Relaxed structures from a DFT study of these cases:
- a 2-atom Mg cluster on bare WC(0001), ending in W
- a single Mg adatom on bare WC(0001), ending in W
- a 3-atom Mg cluster on bare WC(0001), ending in W
- a 4-atom Mg cluster on bare WC(0001), ending in W

They can include metastable forms and reference structures, such as a clean host or a free molecule. Learned potentials proposed many of the starting structures, and made any amorphous part.

A slab (C36Mg3W48, net moment 1.6 μB), relaxed in r2SCAN+rVV10 with the first 36 atoms held:
87
Lattice="10.0706 0 0 -5.0353 8.7213 0 0 0 27" pbc="T T F"
W 0 0 2
W 5.035 0 2
W 2.518 1.454 2
W 7.553 1.454 2
W 0 2.907 2
W 5.035 2.907 2
W -2.518 4.361 2
W 2.518 4.361 2
W 0 5.814 2
W 5.035 5.814 2
W -2.518 7.268 2
W 2.518 7.268 2
C 1.678 0 3.416
C 6.714 0 3.416
C -0.839 1.454 3.416
C 4.196 1.454 3.416
C 1.678 2.907 3.416
C 6.714 2.907 3.416
C -0.839 4.361 3.416
C 4.196 4.361 3.416
C -3.357 5.814 3.416
C 1.678 5.814 3.416
C -0.839 7.268 3.416
C 4.196 7.268 3.416
W 0 0 4.833
W 5.035 0 4.833
W 2.518 1.454 4.833
W 7.553 1.454 4.833
W 0 2.907 4.833
W 5.035 2.907 4.833
W -2.518 4.361 4.833
W 2.518 4.361 4.833
W 0 5.814 4.833
W 5.035 5.814 4.833
W -2.518 7.268 4.833
W 2.518 7.268 4.833
C 1.678 0 6.252
C 6.716 0.003 6.254
C -0.839 1.454 6.258
C 4.196 1.454 6.252
C 1.675 2.907 6.255
C 6.714 2.907 6.258
C -0.839 4.361 6.258
C 4.196 4.361 6.252
C -3.355 5.811 6.255
C 1.679 5.814 6.252
C -0.839 7.268 6.252
C 4.196 7.268 6.252
W 0 0 7.667
W 5.034 0.001 7.665
W 2.518 1.452 7.665
W 7.553 1.455 7.677
W -0.001 2.907 7.677
W 5.035 2.907 7.667
W -2.517 4.36 7.677
W 2.518 4.362 7.665
W 0 5.814 7.667
W 5.034 5.814 7.665
W -2.517 7.269 7.665
W 2.519 7.267 7.665
C 4.186 1.444 9.098
C -0.839 1.452 9.119
C 1.686 2.907 9.099
C 6.712 2.907 9.119
C -0.839 4.362 9.119
C 4.186 4.37 9.098
C -3.361 5.821 9.099
C 1.691 5.818 9.098
C -0.842 7.281 9.098
C 4.193 7.255 9.098
C -3.344 8.718 9.098
C 1.675 8.715 9.099
W 5.003 2.907 10.443
W 0.016 5.842 10.443
W -5.019 8.693 10.443
W 5.031 0.006 10.458
W 2.514 1.446 10.458
W 7.531 1.416 10.492
W 0.043 2.907 10.492
W -2.539 4.398 10.492
W 2.515 4.368 10.458
W 5.031 5.808 10.459
W -2.51 7.269 10.458
W 2.525 7.267 10.458
Mg -0.808 1.403 12.861
Mg 6.654 2.909 12.861
Mg -0.81 4.41 12.861

A slab (C36Mg3W48, net moment 0.6 μB), relaxed in r2SCAN+rVV10 with the first 36 atoms held:
87
Lattice="10.0706 0 0 -5.0353 8.7213 0 0 0 27" pbc="T T F"
W 0 0 2
W 5.035 0 2
W 2.518 1.454 2
W 7.553 1.454 2
W 0 2.907 2
W 5.035 2.907 2
W -2.518 4.361 2
W 2.518 4.361 2
W 0 5.814 2
W 5.035 5.814 2
W -2.518 7.268 2
W 2.518 7.268 2
C 1.678 0 3.416
C 6.714 0 3.416
C -0.839 1.454 3.416
C 4.196 1.454 3.416
C 1.678 2.907 3.416
C 6.714 2.907 3.416
C -0.839 4.361 3.416
C 4.196 4.361 3.416
C -3.357 5.814 3.416
C 1.678 5.814 3.416
C -0.839 7.268 3.416
C 4.196 7.268 3.416
W 0 0 4.833
W 5.035 0 4.833
W 2.518 1.454 4.833
W 7.553 1.454 4.833
W 0 2.907 4.833
W 5.035 2.907 4.833
W -2.518 4.361 4.833
W 2.518 4.361 4.833
W 0 5.814 4.833
W 5.035 5.814 4.833
W -2.518 7.268 4.833
W 2.518 7.268 4.833
C 1.678 0.001 6.255
C 6.714 0 6.255
C -0.838 1.454 6.255
C 4.197 1.453 6.255
C 1.679 2.908 6.255
C 6.713 2.906 6.255
C -0.84 4.362 6.255
C 4.196 4.361 6.257
C -3.358 5.814 6.255
C 1.679 5.814 6.257
C -0.84 7.267 6.255
C 4.196 7.268 6.257
W 0.001 0.002 7.669
W 5.035 -0.001 7.667
W 2.518 1.454 7.667
W 7.554 1.454 7.667
W 0 2.908 7.667
W 5.036 2.906 7.67
W -2.518 4.36 7.667
W 2.518 4.361 7.67
W -0.002 5.814 7.669
W 5.035 5.814 7.67
W -2.518 7.269 7.667
W 2.517 7.268 7.67
C 1.68 0.004 9.107
C 6.708 0.009 9.1
C -0.837 1.457 9.107
C 4.198 1.451 9.107
C 1.673 2.897 9.1
C 6.715 2.904 9.107
C -0.843 4.361 9.107
C 4.199 4.356 9.11
C -3.346 5.814 9.1
C 1.673 5.814 9.11
C -0.843 7.267 9.107
C 4.199 7.273 9.11
W 0.002 0.003 10.461
W 2.519 1.455 10.457
W 7.554 1.452 10.457
W 0.001 2.909 10.457
W 5.037 2.904 10.461
W 2.508 4.345 10.459
W 7.551 4.361 10.457
W -0.004 5.814 10.461
W 5.054 5.814 10.459
W -2.52 7.268 10.457
W 2.509 7.284 10.459
W 0.001 8.72 10.457
Mg 3.357 5.813 12.85
Mg 3.384 5.901 15.794
Mg 3.406 6.047 18.938

A slab (C36Mg3W48), relaxed in RPBE with the first 36 atoms held:
87
Lattice="10.0706 0 0 -5.0353 8.7213 0 0 0 27" pbc="T T F"
W 0 0 2
W 5.035 0 2
W 2.518 1.454 2
W 7.553 1.454 2
W 0 2.907 2
W 5.035 2.907 2
W -2.518 4.361 2
W 2.518 4.361 2
W 0 5.814 2
W 5.035 5.814 2
W -2.518 7.268 2
W 2.518 7.268 2
C 1.678 0 3.416
C 6.714 0 3.416
C -0.839 1.454 3.416
C 4.196 1.454 3.416
C 1.678 2.907 3.416
C 6.714 2.907 3.416
C -0.839 4.361 3.416
C 4.196 4.361 3.416
C -3.357 5.814 3.416
C 1.678 5.814 3.416
C -0.839 7.268 3.416
C 4.196 7.268 3.416
W 0 0 4.833
W 5.035 0 4.833
W 2.518 1.454 4.833
W 7.553 1.454 4.833
W 0 2.907 4.833
W 5.035 2.907 4.833
W -2.518 4.361 4.833
W 2.518 4.361 4.833
W 0 5.814 4.833
W 5.035 5.814 4.833
W -2.518 7.268 4.833
W 2.518 7.268 4.833
C 1.678 0 6.278
C 6.714 0 6.271
C -0.838 1.452 6.273
C 4.194 1.454 6.273
C 1.679 2.906 6.273
C 6.714 2.907 6.271
C -0.839 4.361 6.271
C 4.196 4.361 6.271
C -3.356 5.816 6.273
C 1.679 5.814 6.271
C -0.841 7.268 6.273
C 4.197 7.269 6.273
W 0.003 0 7.711
W 5.037 0 7.7
W 2.516 1.451 7.711
W 7.555 1.454 7.7
W -0.001 2.909 7.7
W 5.034 2.906 7.7
W -2.518 4.362 7.7
W 2.517 4.359 7.7
W -0.001 5.816 7.7
W 5.034 5.813 7.7
W -2.519 7.271 7.711
W 2.519 7.268 7.7
C 1.678 0 9.201
C 6.724 0 9.151
C -0.84 1.456 9.152
C 4.198 1.454 9.152
C 1.677 2.909 9.152
C 6.714 2.907 9.155
C -0.845 4.37 9.151
C 4.191 4.351 9.151
C 1.678 5.814 9.155
C 6.712 5.812 9.152
C -0.837 7.268 9.152
C 4.195 7.266 9.152
W 5.051 0 10.512
W 7.553 1.46 10.525
W -0.008 2.921 10.512
W 5.041 2.904 10.525
W 2.512 4.364 10.525
W 7.547 4.357 10.525
W 0.006 5.818 10.525
W 5.027 5.801 10.512
W 2.517 7.261 10.525
W 10.02 0 10.557
W 2.543 1.497 10.557
W -2.493 7.224 10.557
Mg 3.418 0 13
Mg 0.809 1.506 13
Mg 5.845 7.215 13

A slab (C36Mg3W48), relaxed in PBEsol with the first 36 atoms held:
87
Lattice="10.0706 0 0 -5.0353 8.7213 0 0 0 27" pbc="T T F"
W 0 0 2
W 5.035 0 2
W 2.518 1.454 2
W 7.553 1.454 2
W 0 2.907 2
W 5.035 2.907 2
W -2.518 4.361 2
W 2.518 4.361 2
W 0 5.814 2
W 5.035 5.814 2
W -2.518 7.268 2
W 2.518 7.268 2
C 1.678 0 3.416
C 6.714 0 3.416
C -0.839 1.454 3.416
C 4.196 1.454 3.416
C 1.678 2.907 3.416
C 6.714 2.907 3.416
C -0.839 4.361 3.416
C 4.196 4.361 3.416
C -3.357 5.814 3.416
C 1.678 5.814 3.416
C -0.839 7.268 3.416
C 4.196 7.268 3.416
W 0 0 4.833
W 5.035 0 4.833
W 2.518 1.454 4.833
W 7.553 1.454 4.833
W 0 2.907 4.833
W 5.035 2.907 4.833
W -2.518 4.361 4.833
W 2.518 4.361 4.833
W 0 5.814 4.833
W 5.035 5.814 4.833
W -2.518 7.268 4.833
W 2.518 7.268 4.833
C 6.714 0 6.246
C -0.839 1.452 6.248
C 4.194 1.454 6.248
C 1.679 2.906 6.248
C 6.714 2.907 6.246
C -0.84 4.361 6.246
C 4.196 4.361 6.246
C -3.356 5.816 6.248
C 1.679 5.814 6.246
C -0.841 7.268 6.248
C 4.197 7.269 6.248
C 1.678 0 6.253
W 0.003 0 7.667
W 5.038 0 7.657
W 2.516 1.451 7.667
W 7.555 1.454 7.657
W -0.001 2.91 7.657
W 5.034 2.905 7.657
W -2.519 4.362 7.657
W 2.517 4.359 7.657
W -0.001 5.816 7.657
W 5.034 5.812 7.657
W -2.519 7.27 7.667
W 2.52 7.268 7.657
C 1.678 0 9.133
C 6.727 0 9.085
C -0.84 1.458 9.086
C 4.2 1.452 9.086
C 1.675 2.91 9.086
C 6.714 2.907 9.09
C 4.189 4.349 9.085
C -0.846 4.372 9.085
C 1.678 5.814 9.09
C 6.711 5.811 9.086
C -0.835 7.269 9.085
C 4.195 7.264 9.086
W 5.054 0 10.424
W 7.554 1.461 10.438
W -0.009 2.924 10.424
W 5.041 2.902 10.438
W 2.51 4.364 10.438
W 7.546 4.358 10.438
W 0.006 5.819 10.438
W 5.026 5.798 10.424
W 2.519 7.26 10.438
W 10.019 0 10.467
W 2.543 1.499 10.466
W -2.492 7.223 10.466
Mg 3.395 -0.001 12.838
Mg 0.82 1.487 12.839
Mg 5.856 7.234 12.838

A slab (C36Mg3W48, net moment 0.5 μB), relaxed in RPBE with the first 36 atoms held:
87
Lattice="10.0706 0 0 -5.0353 8.7213 0 0 0 27" pbc="T T F"
W 0 0 2
W 5.035 0 2
W 2.518 1.454 2
W 7.553 1.454 2
W 0 2.907 2
W 5.035 2.907 2
W -2.518 4.361 2
W 2.518 4.361 2
W 0 5.814 2
W 5.035 5.814 2
W -2.518 7.268 2
W 2.518 7.268 2
C 1.678 0 3.416
C 6.714 0 3.416
C -0.839 1.454 3.416
C 4.196 1.454 3.416
C 1.678 2.907 3.416
C 6.714 2.907 3.416
C -0.839 4.361 3.416
C 4.196 4.361 3.416
C -3.357 5.814 3.416
C 1.678 5.814 3.416
C -0.839 7.268 3.416
C 4.196 7.268 3.416
W 0 0 4.833
W 5.035 0 4.833
W 2.518 1.454 4.833
W 7.553 1.454 4.833
W 0 2.907 4.833
W 5.035 2.907 4.833
W -2.518 4.361 4.833
W 2.518 4.361 4.833
W 0 5.814 4.833
W 5.035 5.814 4.833
W -2.518 7.268 4.833
W 2.518 7.268 4.833
C 1.678 0.002 6.274
C 6.714 -0.001 6.274
C -0.838 1.454 6.274
C 4.197 1.453 6.274
C 1.679 2.908 6.274
C 6.713 2.906 6.274
C -0.84 4.362 6.274
C 4.196 4.361 6.276
C 1.679 5.814 6.276
C 6.713 5.814 6.274
C -0.84 7.267 6.273
C 4.196 7.268 6.276
W 0.001 0.001 7.704
W 5.035 -0.001 7.702
W 2.518 1.454 7.702
W 7.554 1.454 7.702
W 0 2.908 7.702
W 5.036 2.906 7.704
W -2.518 4.36 7.702
W 2.518 4.361 7.706
W -0.001 5.814 7.704
W 5.035 5.814 7.706
W -2.518 7.268 7.702
W 2.518 7.268 7.706
C 1.679 0.004 9.16
C 6.71 0.007 9.153
C -0.837 1.456 9.16
C 4.199 1.451 9.16
C 1.674 2.9 9.153
C 6.714 2.903 9.16
C -0.843 4.362 9.16
C 4.199 4.356 9.164
C -3.349 5.814 9.153
C 1.673 5.814 9.164
C -0.843 7.267 9.16
C 4.199 7.273 9.164
W 0.002 0.003 10.528
W 2.519 1.456 10.523
W 7.554 1.452 10.523
W 0.001 2.909 10.523
W 5.037 2.904 10.528
W 2.509 4.346 10.531
W 7.551 4.361 10.523
W -0.004 5.814 10.528
W 5.052 5.814 10.531
W -2.52 7.268 10.523
W 2.509 7.282 10.531
W 0.001 8.72 10.523
Mg 3.357 5.814 12.954
Mg 3.379 5.895 15.933
Mg 3.407 6.05 19.143

A slab (C36Mg3W48, net moment 0.3 μB), relaxed in PBEsol with the first 36 atoms held:
87
Lattice="10.0706 0 0 -5.0353 8.7213 0 0 0 27" pbc="T T F"
W 0 0 2
W 5.035 0 2
W 2.518 1.454 2
W 7.553 1.454 2
W 0 2.907 2
W 5.035 2.907 2
W -2.518 4.361 2
W 2.518 4.361 2
W 0 5.814 2
W 5.035 5.814 2
W -2.518 7.268 2
W 2.518 7.268 2
C 1.678 0 3.416
C 6.714 0 3.416
C -0.839 1.454 3.416
C 4.196 1.454 3.416
C 1.678 2.907 3.416
C 6.714 2.907 3.416
C -0.839 4.361 3.416
C 4.196 4.361 3.416
C -3.357 5.814 3.416
C 1.678 5.814 3.416
C -0.839 7.268 3.416
C 4.196 7.268 3.416
W 0 0 4.833
W 5.035 0 4.833
W 2.518 1.454 4.833
W 7.553 1.454 4.833
W 0 2.907 4.833
W 5.035 2.907 4.833
W -2.518 4.361 4.833
W 2.518 4.361 4.833
W 0 5.814 4.833
W 5.035 5.814 4.833
W -2.518 7.268 4.833
W 2.518 7.268 4.833
C 1.678 0.002 6.249
C 6.714 0 6.249
C -0.838 1.454 6.249
C 4.197 1.453 6.249
C 1.679 2.908 6.249
C 6.713 2.906 6.249
C -0.84 4.362 6.249
C -3.358 5.814 6.249
C -0.84 7.267 6.249
C 4.196 4.361 6.251
C 1.679 5.814 6.251
C 4.196 7.268 6.251
W 0.001 0.002 7.661
W 5.035 -0.001 7.658
W 2.518 1.454 7.658
W 7.554 1.454 7.658
W -0.001 2.908 7.658
W 5.036 2.906 7.661
W -2.518 4.36 7.658
W 2.518 4.361 7.662
W -0.002 5.814 7.661
W 5.035 5.814 7.662
W -2.518 7.269 7.658
W 2.518 7.268 7.662
C 1.679 0.004 9.094
C 6.708 0.009 9.087
C -0.836 1.456 9.094
C 4.199 1.451 9.094
C 1.673 2.898 9.087
C 6.714 2.904 9.094
C -0.843 4.362 9.094
C 4.199 4.355 9.097
C -3.346 5.814 9.087
C 1.672 5.814 9.097
C -0.843 7.267 9.094
C 4.199 7.273 9.097
W 0.001 0.002 10.441
W 2.519 1.456 10.436
W 7.554 1.452 10.436
W 0.001 2.909 10.436
W 5.037 2.905 10.441
W 2.508 4.345 10.441
W 7.55 4.361 10.436
W -0.002 5.814 10.441
W 5.054 5.814 10.441
W -2.52 7.268 10.436
W 2.508 7.284 10.441
W 0.001 8.719 10.436
Mg 3.356 5.814 12.802
Mg 3.375 5.929 15.774
Mg 3.427 6.081 18.983

A slab (C36Mg4W48), relaxed in r2SCAN+rVV10 with the first 36 atoms held:
88
Lattice="10.0706 0 0 -5.0353 8.7213 0 0 0 27" pbc="T T F"
W 0 0 2
W 5.035 0 2
W 2.518 1.454 2
W 7.553 1.454 2
W 0 2.907 2
W 5.035 2.907 2
W -2.518 4.361 2
W 2.518 4.361 2
W 0 5.814 2
W 5.035 5.814 2
W -2.518 7.268 2
W 2.518 7.268 2
C 1.678 0 3.416
C 6.714 0 3.416
C -0.839 1.454 3.416
C 4.196 1.454 3.416
C 1.678 2.907 3.416
C 6.714 2.907 3.416
C -0.839 4.361 3.416
C 4.196 4.361 3.416
C -3.357 5.814 3.416
C 1.678 5.814 3.416
C -0.839 7.268 3.416
C 4.196 7.268 3.416
W 0 0 4.833
W 5.035 0 4.833
W 2.518 1.454 4.833
W 7.553 1.454 4.833
W 0 2.907 4.833
W 5.035 2.907 4.833
W -2.518 4.361 4.833
W 2.518 4.361 4.833
W 0 5.814 4.833
W 5.035 5.814 4.833
W -2.518 7.268 4.833
W 2.518 7.268 4.833
C 1.682 0.002 6.256
C 6.709 0.001 6.256
C -0.838 1.454 6.253
C 4.196 1.454 6.266
C 1.681 2.905 6.256
C 6.709 2.906 6.256
C -0.84 4.362 6.253
C 4.197 4.358 6.256
C -3.356 5.813 6.253
C 1.679 5.816 6.253
C -0.839 7.271 6.256
C 4.195 7.266 6.253
W 5.032 0.004 7.681
W 2.522 1.454 7.682
W 7.553 1.454 7.663
W 0.004 2.91 7.661
W 5.032 2.903 7.681
W 2.517 4.363 7.665
W 7.551 4.359 7.663
W -0.001 5.819 7.663
W 5.035 5.81 7.663
W -2.518 7.266 7.665
W 2.516 7.269 7.663
W -5.031 8.719 7.662
C 6.718 0.004 9.105
C -0.822 1.453 9.087
C 1.68 2.915 9.103
C 6.718 2.903 9.105
C -0.844 4.378 9.093
C 4.192 4.365 9.102
C 1.676 5.824 9.1
C 6.711 5.805 9.1
C -0.843 7.264 9.102
C 4.191 7.251 9.093
C -3.355 8.714 9.103
C 4.199 1.454 9.172
W 7.593 1.454 10.429
W -0.015 2.929 10.442
W 2.51 4.373 10.441
W -2.525 7.255 10.441
W 5.021 8.7 10.443
W 2.465 1.454 10.512
W 5.062 2.969 10.512
W -2.51 4.358 10.457
W -0.003 5.81 10.457
W 5.032 5.819 10.457
W 2.525 7.271 10.457
W 0.026 8.66 10.513
Mg 0.849 1.461 12.827
Mg 6.038 1.456 12.839
Mg 3.577 2.969 12.925
Mg -1.46 8.667 12.926

A slab (C36Mg4W48), relaxed in r2SCAN+rVV10 with the first 36 atoms held:
88
Lattice="10.0706 0 0 -5.0353 8.7213 0 0 0 27" pbc="T T F"
W 0 0 2
W 5.035 0 2
W 2.518 1.454 2
W 7.553 1.454 2
W 0 2.907 2
W 5.035 2.907 2
W -2.518 4.361 2
W 2.518 4.361 2
W 0 5.814 2
W 5.035 5.814 2
W -2.518 7.268 2
W 2.518 7.268 2
C 1.678 0 3.416
C 6.714 0 3.416
C -0.839 1.454 3.416
C 4.196 1.454 3.416
C 1.678 2.907 3.416
C 6.714 2.907 3.416
C -0.839 4.361 3.416
C 4.196 4.361 3.416
C -3.357 5.814 3.416
C 1.678 5.814 3.416
C -0.839 7.268 3.416
C 4.196 7.268 3.416
W 0 0 4.833
W 5.035 0 4.833
W 2.518 1.454 4.833
W 7.553 1.454 4.833
W 0 2.907 4.833
W 5.035 2.907 4.833
W -2.518 4.361 4.833
W 2.518 4.361 4.833
W 0 5.814 4.833
W 5.035 5.814 4.833
W -2.518 7.268 4.833
W 2.518 7.268 4.833
C 1.68 0 6.253
C 6.713 0.001 6.252
C -0.837 1.458 6.255
C 4.193 1.454 6.253
C 1.679 2.909 6.26
C 6.713 2.909 6.253
C -0.838 4.362 6.26
C 4.192 4.36 6.255
C -3.355 5.812 6.253
C 1.678 5.813 6.26
C -0.838 7.264 6.255
C 4.197 7.267 6.252
W 0.003 -0.001 7.662
W 5.032 0.002 7.662
W 2.516 1.456 7.67
W 7.551 1.456 7.662
W 0.002 2.91 7.681
W 5.032 2.906 7.663
W -2.515 4.36 7.67
W 2.517 4.362 7.68
W 0.001 5.815 7.68
W 5.038 5.812 7.662
W -2.517 7.265 7.663
W 2.517 7.267 7.665
C 6.698 0.007 9.085
C 4.195 1.449 9.105
C 9.23 1.452 9.101
C 1.679 2.912 9.125
C 6.696 2.907 9.09
C -0.836 4.364 9.125
C 4.205 4.36 9.095
C 1.682 5.82 9.129
C 6.71 5.811 9.104
C -0.844 7.275 9.095
C 4.21 7.257 9.085
C -3.349 8.706 9.09
W 7.526 1.457 10.441
W 2.55 7.325 10.446
W -5.019 8.7 10.441
W 2.522 1.425 10.462
W -0.013 2.884 10.496
W 5.03 2.901 10.458
W 2.568 4.376 10.502
W 7.526 4.35 10.462
W 5.031 5.81 10.452
W -0.012 5.866 10.502
W -2.52 7.26 10.457
W -0.002 8.716 10.452
Mg -0.838 1.454 12.829
Mg 1.841 3.044 12.925
Mg -0.8 4.569 12.925
Mg 1.772 5.974 12.854

A slab (C36Mg4W48), relaxed in r2SCAN+rVV10 with the first 36 atoms held:
88
Lattice="10.0706 0 0 -5.0353 8.7213 0 0 0 27" pbc="T T F"
W 0 0 2
W 5.035 0 2
W 2.518 1.454 2
W 7.553 1.454 2
W 0 2.907 2
W 5.035 2.907 2
W -2.518 4.361 2
W 2.518 4.361 2
W 0 5.814 2
W 5.035 5.814 2
W -2.518 7.268 2
W 2.518 7.268 2
C 1.678 0 3.416
C 6.714 0 3.416
C -0.839 1.454 3.416
C 4.196 1.454 3.416
C 1.678 2.907 3.416
C 6.714 2.907 3.416
C -0.839 4.361 3.416
C 4.196 4.361 3.416
C -3.357 5.814 3.416
C 1.678 5.814 3.416
C -0.839 7.268 3.416
C 4.196 7.268 3.416
W 0 0 4.833
W 5.035 0 4.833
W 2.518 1.454 4.833
W 7.553 1.454 4.833
W 0 2.907 4.833
W 5.035 2.907 4.833
W -2.518 4.361 4.833
W 2.518 4.361 4.833
W 0 5.814 4.833
W 5.035 5.814 4.833
W -2.518 7.268 4.833
W 2.518 7.268 4.833
C 1.678 0 6.253
C 6.715 0.004 6.256
C 4.199 1.457 6.256
C 9.228 1.454 6.256
C 1.679 2.907 6.253
C 6.714 2.907 6.267
C -0.843 4.36 6.256
C 4.199 4.358 6.256
C 1.679 5.814 6.253
C 6.715 5.811 6.256
C -0.839 7.268 6.253
C 4.196 7.268 6.253
W -0.001 0.001 7.662
W 5.035 0 7.662
W 2.519 1.454 7.662
W 7.551 1.457 7.683
W 0 2.907 7.662
W 5.04 2.907 7.683
W 2.519 4.361 7.662
W 7.551 4.357 7.683
W -0.001 5.814 7.662
W 5.035 5.814 7.663
W -2.518 7.267 7.662
W 2.517 7.269 7.662
C 1.679 0 9.1
C -0.833 1.451 9.103
C 4.191 1.451 9.103
C 1.689 2.907 9.093
C -0.833 4.364 9.103
C 4.191 4.364 9.103
C -3.357 5.821 9.103
C 1.679 5.815 9.1
C -0.845 7.259 9.093
C 4.191 7.277 9.093
C 1.678 8.715 9.103
C 6.714 2.907 9.178
W 0.026 2.908 10.432
W 5.023 5.837 10.432
W -0.013 8.699 10.432
W 0.007 0.001 10.453
W 2.515 1.447 10.453
W 7.588 1.394 10.509
W 4.966 2.907 10.509
W -2.483 4.421 10.51
W 2.515 4.367 10.453
W 0.007 5.814 10.453
W -2.521 7.274 10.453
W 2.513 7.262 10.453
Mg 5.785 1.296 12.85
Mg -1.496 2.904 12.851
Mg 5.78 4.518 12.851
Mg 6.715 2.911 15.077

A slab (C36Mg4W48), relaxed in r2SCAN+rVV10 with the first 36 atoms held:
88
Lattice="10.0706 0 0 -5.0353 8.7213 0 0 0 27" pbc="T T F"
W 0 0 2
W 5.035 0 2
W 2.518 1.454 2
W 7.553 1.454 2
W 0 2.907 2
W 5.035 2.907 2
W -2.518 4.361 2
W 2.518 4.361 2
W 0 5.814 2
W 5.035 5.814 2
W -2.518 7.268 2
W 2.518 7.268 2
C 1.678 0 3.416
C 6.714 0 3.416
C -0.839 1.454 3.416
C 4.196 1.454 3.416
C 1.678 2.907 3.416
C 6.714 2.907 3.416
C -0.839 4.361 3.416
C 4.196 4.361 3.416
C -3.357 5.814 3.416
C 1.678 5.814 3.416
C -0.839 7.268 3.416
C 4.196 7.268 3.416
W 0 0 4.833
W 5.035 0 4.833
W 2.518 1.454 4.833
W 7.553 1.454 4.833
W 0 2.907 4.833
W 5.035 2.907 4.833
W -2.518 4.361 4.833
W 2.518 4.361 4.833
W 0 5.814 4.833
W 5.035 5.814 4.833
W -2.518 7.268 4.833
W 2.518 7.268 4.833
C 1.681 0.005 6.254
C 6.713 -0.001 6.252
C -0.84 1.455 6.252
C 4.196 1.454 6.26
C 1.679 2.907 6.26
C 6.708 2.907 6.254
C -0.84 4.36 6.252
C 4.196 4.361 6.261
C -3.358 5.815 6.252
C 1.681 5.81 6.254
C -0.838 7.268 6.252
C 4.197 7.268 6.252
W -0.001 0.002 7.662
W 2.518 1.455 7.68
W 7.552 1.452 7.661
W -0.001 2.907 7.668
W 5.033 2.907 7.68
W -2.52 4.362 7.662
W 2.518 4.359 7.681
W -0.001 5.812 7.661
W 5.035 5.814 7.668
W -2.516 7.268 7.661
W 2.52 7.268 7.661
W 0 8.72 7.667
C 9.217 1.447 9.094
C 4.199 1.451 9.124
C 1.677 2.908 9.129
C 6.717 2.907 9.092
C -0.855 4.37 9.093
C 4.197 4.363 9.129
C -3.343 5.824 9.094
C 1.677 5.817 9.092
C -0.838 7.252 9.093
C 4.198 7.287 9.093
C -3.358 8.72 9.093
C 1.694 8.714 9.092
W -0.054 2.911 10.445
W 5.06 5.863 10.446
W 0.028 8.675 10.444
W 0.005 0.014 10.453
W 2.503 1.418 10.499
W 7.54 1.451 10.452
W 5.075 2.901 10.499
W 2.496 4.399 10.5
W 7.539 4.364 10.452
W 0.004 5.801 10.451
W -2.508 7.278 10.452
W 2.527 7.258 10.451
Mg 4.285 1.29 12.878
Mg 1.482 2.861 12.874
Mg 4.336 4.507 12.874
Mg 3.34 2.94 15.106

A slab (C36Mg4W48), relaxed in RPBE with the first 36 atoms held:
88
Lattice="10.0706 0 0 -5.0353 8.7213 0 0 0 27" pbc="T T F"
W 0 0 2
W 5.035 0 2
W 2.518 1.454 2
W 7.553 1.454 2
W 0 2.907 2
W 5.035 2.907 2
W -2.518 4.361 2
W 2.518 4.361 2
W 0 5.814 2
W 5.035 5.814 2
W -2.518 7.268 2
W 2.518 7.268 2
C 1.678 0 3.416
C 6.714 0 3.416
C -0.839 1.454 3.416
C 4.196 1.454 3.416
C 1.678 2.907 3.416
C 6.714 2.907 3.416
C -0.839 4.361 3.416
C 4.196 4.361 3.416
C -3.357 5.814 3.416
C 1.678 5.814 3.416
C -0.839 7.268 3.416
C 4.196 7.268 3.416
W 0 0 4.833
W 5.035 0 4.833
W 2.518 1.454 4.833
W 7.553 1.454 4.833
W 0 2.907 4.833
W 5.035 2.907 4.833
W -2.518 4.361 4.833
W 2.518 4.361 4.833
W 0 5.814 4.833
W 5.035 5.814 4.833
W -2.518 7.268 4.833
W 2.518 7.268 4.833
C 1.681 0.002 6.274
C 6.71 0.001 6.274
C -0.838 1.454 6.271
C 4.196 1.454 6.282
C 1.681 2.905 6.274
C 6.71 2.906 6.274
C -0.84 4.362 6.271
C 4.196 4.358 6.275
C -3.356 5.814 6.272
C 1.68 5.815 6.271
C -0.839 7.271 6.275
C 4.196 7.267 6.271
W 5.033 0.004 7.715
W 2.522 1.454 7.715
W 7.552 1.454 7.698
W 0.003 2.909 7.697
W 5.032 2.903 7.715
W 2.517 4.362 7.701
W 7.551 4.36 7.699
W 0 5.818 7.699
W 5.035 5.811 7.699
W -2.518 7.266 7.701
W 2.516 7.269 7.699
W -5.032 8.72 7.697
C -0.827 1.454 9.14
C -0.843 4.375 9.147
C 4.193 7.254 9.146
C 6.715 0.003 9.157
C 4.199 1.454 9.214
C 1.68 2.913 9.156
C 6.715 2.904 9.157
C 4.194 4.363 9.155
C 1.677 5.821 9.154
C 6.712 5.807 9.154
C -0.841 7.266 9.155
C -3.355 8.716 9.156
W 7.588 1.454 10.503
W -0.014 2.923 10.514
W -2.511 4.358 10.524
W 2.514 4.37 10.514
W -0.003 5.811 10.524
W 5.032 5.818 10.524
W -2.522 7.258 10.514
W 2.524 7.27 10.524
W 5.021 8.706 10.513
W 2.472 1.454 10.575
W 5.058 2.959 10.576
W 0.023 8.67 10.576
Mg 0.845 1.453 12.964
Mg 6.063 1.452 12.975
Mg 3.574 3.002 13.062
Mg -1.463 8.626 13.061
